Simulation summary

MgCu₂HfTe₄ (magnesium copper hafnium telluride) [I-42m] / DFT (PBEsol) / formation energy per atom -0.3 eV atom⁻¹